Compound	Symmetry	Case	Method	Longest Mg–X distance (X = first-shell neighbor) [Å]	Average Poisson strain [%]
Ag₆Ti₂HfMg₃	Cmmm, orthorhombic	-2% uniaxial strain along [100]	DFT (r2SCAN)	3.047	0.847